Simulation summary

## non-crystalline In–Ga–Zn oxide with [In]:[Ga]:[Zn] = 1:3:2, O atom (bonded to 2 Ga and 1 Zn; 2.67 Å from the defect) at an O vacancy holding one H (charge -1; as H on metal; the missing O was bonded to 1 In and 2 Ga; nearest metals Ga at 1.8 Å, Ga at 2.0 Å, Ga at 2.8 Å, In at 3.0 Å and Zn at 3.3 Å)
r2SCAN results
remark: such values missed their lab check; a learned potential made the glass; metals trap two of the electrons, and in HSE06 such forms are almost never as stable as charge +1; includes a lasting rearrangement of the glass
¹⁷O quadrupolar coupling constant C_Q: 5.78 MHz
EFG asymmetry parameter η: 0.30

## the gas-phase reaction AsF3 + H2O → AsF2(OH) + HF
PBE0-D3(BJ) results
remark: not checked against measurements
reaction enthalpy change, ΔH_rxn (298 K): 15.8 kJ/mol
entropy of reaction at 298 K and 1 bar: 1 J/(mol K)

## aqueous reaction with reactants Si(OH)(NH₂)₂(NHSiH₃) and H₂O₂ and products SiH₃(NH₂) and Si(OH)(NH₂)₂(OOH), undissociated species, c = 1 mol/L, pure H2O as implicit solvent only
ωB97M-V/SMD//B3LYP-D4 results
remark: checked against only a few measurements
reaction free energy at 25 °C: -21.6 kJ/mol
electronic energy of reaction: -16.7 kJ/mol

## amorphous InGaZnO₄ quenched at 3 K/ps, In atom (bonded to 6 O; 3.98 Å from the defect) at an O vacancy (charge +2; the missing O was bonded to 1 In, 2 Ga and 1 Zn; nearest metals In at 2.2 Å, Zn at 2.4 Å, Ga at 2.5 Å, Ga at 2.8 Å and In at 3.1 Å)
LAK on r²SCAN geometries results
remark: such values missed their lab check, which had only other elements; a learned potential made the glass
¹¹⁵In NQCC (C_Q): -89 MHz

## zinc-blende gallium monoarsenide (F4̄3m), interstitial F diffusion, path: the lowest for long-range travel, charge -1
r2SCAN results
remark: this method missed its lab check
migration barrier at a hydrostatic volumetric strain of -1.5%: 1.057 eV
migration barrier at a hydrostatic volumetric strain of +1.5%: 1.044 eV
activation energy for migration in the most favorable orientation, (001) biaxial strain of -2%: 1.003 eV
activation energy for migration in the most favorable orientation, (001) biaxial strain of +2%: 0.943 eV
lowest migration barrier over all orientations with uniaxial stress along [110] giving -1% strain: 1.027 eV
lowest migration barrier over all orientations with uniaxial stress along [110] giving +1% strain: 0.987 eV

## clean Rh(111) surface, Mo atom (bonded to 6 F, and to Rh of the surface) of intact adsorbed MoF6, adsorption density 1.01 nm⁻²
r²SCAN+rVV10 results
length of the shortest molybdenum–fluorine bond: 1.85 Å
Mo-F bond length (max): 2.10 Å
Mo–Rh(surf) bond length: 2.28 Å
z coordinate relative to the highest non-hydrogen atom of the slab without adsorbate: 2.3 Å

## zb-Al₀.₇₅Sc₀.₂₅N:B with B on 8.33% of cation sites, stress-free, Al₃₂Sc₁₂B₄N₄₈ SQS supercell, one configuration
LDA results
remark: not checked against measurements
E − E_wz: 87.4 meV per formula unit

## non-crystalline In–Ga–Zn oxide with [In]:[Ga]:[Zn] = 4:1:1, O atom (bonded to 2 In, 1 Ga and 1 Zn at 1.86 to 2.47 Å), no defects, quench #3
r2SCAN results
remark: such values missed their lab check; a learned potential made the glass
¹⁷O quadrupolar coupling constant C_Q: 2.32 MHz
EFG asymmetry parameter η: 0.88

## the reaction CH2C(O)O* → CH2CO* + O* on Pt(111)
optB88-vdW//rev-vdW-DF2 results
remark: the same calculation in rev-vdW-DF2 missed its lab check
energy barrier for the surface reaction from the adsorbed initial state: 0.96 eV

## amorphous HfO₂ with 6.7 OH/nm², reaction PH3 → PH2* + H* (with the H going to the surface's O), 1.19 nm² slab cell, gas phase at 10 Pa
transition-state theory on r²SCAN+rVV10 results
remark: this method missed its lab check on sticking probabilities; one patch of a glass that a learned potential made; other bonds change too
activation energy for reaction out of the adsorbed state from the Arrhenius equation at 250 °C: 0.74 eV
lg(A/s⁻¹) for the forward reaction of the adsorbed reactant, T = 250 °C: 11.5
log10 of the first-order rate constant for reaction of the adsorbed species, in s⁻¹, at 250 °C: 4.4
log10 k_r (reverse reaction, k_r in s⁻¹) at 250 °C: 11.5
log10 of the site-normalised forward rate (s⁻¹) at 250 °C, reverse step neglected: -1.4

## cubic ruthenium monoaluminide (Pm3̄m), antisite Ru on the Al sublattice
RPBE + dilute-defect thermodynamics results
remark: not checked against measurements; uses lower magnetic states in which it wasn't relaxed
E_f^eff (300 °C, stoichiometric): 1.06 eV
apparent defect formation energy at 300 °C, 0.2 at.% excess Al: 2.11 eV
apparent defect formation energy at 300 °C, 0.2 at.% excess Ru: 0.00 eV

## α-cristobalite SiO2(101) with 4.9 Si-H per nm², (dimethylamino)trimethylsilane adsorbed, 1.63 nm² cell
transition-state theory on ωB97M-V//r²SCAN+rVV10 results
remark: not checked against measurements
common logarithm of k_des in s⁻¹ for the molecularly adsorbed species leaving intact at 150 °C: 12.4

## reactant complex (RC) for MoOCl₄ + SiH₃OH → MoO(OSiH₃)Cl₃ + HCl in the gas phase, singlet; second reactant: a molecular model of a lone silanol, in its smallest model; surface modeled: silica
PW6B95-D3(BJ)//ωB97X-D3(BJ) results
remark: not checked against measurements
enthalpy relative to the separated reactants at 298 K: -55.4 kJ/mol

## hydroxylated monoclinic ZrO₂(1̄11) facet bearing 4.5 bridging OH groups per square nanometer, reaction [C5H13O2Si]* + Ru(tmm)(CO)3 → [C5H13O2Si]Ru(tmm)(CO)2* + CO (Ru(tmm)(CO)3 = tricarbonyl(trimethylenemethane)ruthenium) at a full inhibitor layer of trimethoxy(propyl)silane (bound by Si(nPr)(OMe)3 + H* → SiC5H13O2* + CH4O; 2.3 per nm²), 1.33 nm² slab cell, gas phase at 10 Pa
transition-state theory on optB88-vdW//r²SCAN+rVV10 results
remark: not checked against measurements; from a constrained structure, not a true saddle; with estimated vibrations
log10 of the first-order rate constant for reaction of the adsorbed species, in s⁻¹, at 250 °C: -30.4

## reaction Ti(N(CH3)2)2(NH3)* → Ti(N(CH3)2)2(NH2)* + H* on N/Ti-terminated TiN(100)
rev-vdW-DF2 results
remark: the barrier may be too low, as DFT didn't follow the whole path
d_TS(N-H), breaking bond: 1.35 Å
modulus of the imaginary harmonic frequency of the transition structure on a rigid slab: 1140 cm-1
net QTAIM charge on the adsorbate in the transition state: -0.14 e
zero-point vibrational energy correction to the forward reaction barrier: -0.16 eV

## otherwise H-covered Si(001)-2×1 with rebonded SB steps, reaction SiH2Cl2(g) → SiH2Cl* + Cl* (dissociative adsorption; SiH2Cl goes to the Ge atom and Cl to the Si atom) at two neighbouring rebonded atoms at a step's foot (bare Si and bare Ge), 4.73 nm² cell
r²SCAN+rVV10 results
remark: not checked against measurements
adsorption energy before reaction (negative if bound): -0.44 eV
reaction energy with the separated reactants as the zero of energy, to the product: -2.34 eV

## clean Si(001)-2×1, band of the wag of H bonded to two Si (mixed with the rock of SiH2 bonded to Ge and Si; wag of SiH2 bonded to Si; one mode per cell) at the reacting site after the step Si2H6(g) → Si2H5* + H* (at the two atoms of one dimer (bare Si and bare Ge)), 2.4 nm² cell
r²SCAN+rVV10 results
remark: the product may have lower forms
harmonic wavenumber: 481 cm-1
harmonic band position after H → D exchange: 366 cm-1

## gas-phase ion-pair formation e⁻ + Sn(SMe)4 → Sn(SMe)3⁺ + SMe⁻ + e⁻
r²SCAN-D4//ωB97X-D3(BJ) results
remark: not checked against measurements
0 K thermochemical threshold energy: 7.47 eV

## the gas-phase dissociative ionization e⁻ + MoOF3 → MoOF2 + F⁺ + 2 e⁻
ωB97M-V//ωB97X-D3(BJ) results
remark: not checked against measurements
0 K thermochemical threshold energy: 22.04 eV

## clean Ru(0001) surface, HfCl4 adsorbed on a full inhibitor layer of isopropanol (bound by iPrOH → C3H7O* + ½ H2; 3.8 per nm²), 1.57 nm² slab cell, gas phase at 10 Pa
transition-state theory on optB88-vdW//r²SCAN+rVV10 results
remark: not checked against measurements; it binds more strongly between the inhibitors; rates may be too high at low temperature; with estimated vibrations
log10 θ_eq of the intact molecule at 250 °C, neglecting reactions: -8.5

## tetragonal P42/nmc phase of Hf₀.₅Zr₀.₅O₂ with La (6.25% of cation sites) and Al (6.25% of cation sites), charge-balanced by vacancies on 3.12% of the O sublattice, stress-free, Hf₁₄Zr₁₄La₂Al₂O₆₂ SQS supercell, one configuration
r²SCAN+rVV10 results
remark: the tetragonal cell is distorted, and is tetragonal only on average
CN_eff(La): 7.7
mean bond length around La: 2.455 Å
CN_eff(Hf): 6.5
mean bond length around Hf: 2.124 Å
CN_eff(Zr): 6.5
mean bond length around Zr: 2.143 Å

## wurtzite AlN with Ca on 8.33% of the cation sites and V on 4.17% of the cation sites, stress-free, one quasi-random Al42Ca4V2N48 cell
r2SCAN results
remark: the same calculation in HSE06 missed its lab check
computed energy gap (counting any defect levels): 1.39 eV

## amorphous Si₄₀C₄₄H₆₀ (SiC:H, [H] = 42 at.%), reaction Si-Si + NH3 → Si-NH2 + H-Si of one molecule with one Si-Si bond, lowest value found among bonds of this type
PBE0-D3(BJ) on r²SCAN+rVV10 geometries results
remark: barely checked against measurements; the glass is a bond-switching model; probably about 0.2 eV too low, to judge by coupled cluster on molecules
energy of the activated complex relative to the free gas and the bare glass: 1.47 eV

## organosilicate glass (SiCOH) with two methyl groups to three Si (modelled as Si27C18O45H54), reaction Si-CH3 + HF → Si-F + CH4 of one molecule with one Si-CH3 bond, at one 1.83 Å bond picked for a low transition state, with the attacked Si bonded to 3 O and 1 C, and the leaving C to 3 H and 1 Si at angles of 109°, 110° and 113° to the bond, at the transition state
r²SCAN+rVV10 results
remark: the glass is a bond-switching model
Bader charge on the attacked Si atom: 3.20 e
AIM charge on the departing carbon atom: -0.73 e
net Bader charge on the reacting molecule's F: -0.80 e
QTAIM charge of the transferred H atom: 0.45 e

## polar orthorhombic Hf₀.₅Zr₀.₅O₂ containing Sn on 6.25% of cation sites and uncompensated V_O on 3.12% of O sites, stress-free, one SQS (Hf₁₅Zr₁₅Sn₂O₆₂), homogeneous switching, polar layers become spacers and spacers become polar
r²SCAN+rVV10 results
volume per cation site (TS): 33.89 Å³
computed energy gap (at the transition state): 2.90 eV

## bare Mo(110) vs. a-Ta₂O₅ (4.7 OH/nm²), initial uptake of tricarbonyl(cycloheptatriene)molybdenum with no inhibitor, partial pressure of the precursor: 10 Pa
transition-state theory on rev-vdW-DF2//r²SCAN+rVV10 (no better than guessing on published processes) results
remark: this method missed its lab check on sticking probabilities; first steps on ideal surfaces, not a film's selectivity; one patch of a glass that a learned potential made; the limits are for a further step that takes 1 s or no time; the slab has a lower form; this approach missed its lab check on selectivity; uptake on Mo(110) may be too high
lower limit of log10 of the uptake-rate ratio Mo(110)/Ta₂O₅ at 150 °C: 6.3
lower limit of log10 of the uptake-rate ratio Mo(110)/Ta₂O₅ at 250 °C: 6.2
lower limit of log10 of the uptake-rate ratio Mo(110)/Ta₂O₅ at 350 °C: 6.2
maximum log10 ratio of uptake rates, Mo(110) over Ta₂O₅, at 150 °C (upper bound): 10.5
maximum log10 ratio of uptake rates, Mo(110) over Ta₂O₅, at 250 °C (upper bound): 11.8
maximum log10 ratio of uptake rates, Mo(110) over Ta₂O₅, at 350 °C (upper bound): 11.0

## H interstitial in amorphous In-Zn-O (In:Zn = 1:1), E_F = E_CBM, μ = ½E(H₂)
r2SCAN results
remark: a learned potential made the glass; not checked against measurements
standard deviation of the site-dependent formation energy for the charge state q = +1: 0.16 eV

## gas-phase CO⁺ formation via e⁻ + Fe(CO)₄ → Fe(CO)₃ + CO⁺ + 2e⁻
ωB97M-V//ωB97X-D3(BJ) results
remark: not checked against measurements; a ground state's spin is unsure
0 K thermochemical threshold energy: 15.48 eV

## amorphous Al2O3 with 7.2 OH per nm², reaction O-[C3H9Si]* + MoO2Cl2 → O-MoOCl2(O[C3H9Si])* at a full inhibitor layer of (dimethylamino)trimethylsilane (bound by SiMe3(NMe2) + H* → SiC3H9* + C2H7N; 2.7 per nm²), less one molecule per cell,, 1.11 nm² cell
ωB97M-V//r²SCAN+rVV10 results
remark: not checked against measurements; one patch of a glass that a learned potential made; the slab has a lower form
ΔE_rxn (separated reactants → adsorbed products): -1.32 eV

## Σ5 (110)/(7-10)[001] asymmetric tilt grain boundary in fcc Ir
PBEsol + Landauer transport results
remark: the same calculation in r2SCAN missed its lab check
AR: 0.674 fΩ m²
mean electron reflectivity seen from the (110) grain: 57.7 %
mean electron reflectivity seen from the (71̄0) grain: 58.0 %
Landauer–Büttiker conductance per unit area: 0.8591 ×10¹⁵ S/m²

## hexafluorobutadiene adsorbed on bare AlN(10-10), 1.08 intact molecules per nm²
HSE06-D3//r²SCAN+rVV10 results
remark: not checked against measurements; at best metastable, as a reacted form is lower in r2SCAN+rVV10
adsorption energy (negative if bound): -2.96 eV

## a-Si₃N₄ with an areal density of 4.3 per nm² for NH₂ and 4.3 per nm² for NH, reaction N-H* + Hf(OiPr)4 → N-Hf(OiPr)3* + iPrOH (Hf(OiPr)4 = tetraisopropoxohafnium) at a full inhibitor layer of acetylacetone (enol) (bound by Hacac + NH2* → C5H7O2* + NH3; 3.4 per nm²), less one molecule per cell,, supercell area of 1.16 nm²
optB88-vdW//r²SCAN+rVV10 results
remark: not checked against measurements; crowded by its periodic images; from a constrained structure, not a true saddle; its edge-sharing tetrahedra may be unusually reactive; one patch of a glass that a learned potential made; the slab has a lower form
reaction barrier from the adsorbed state: 2.76 eV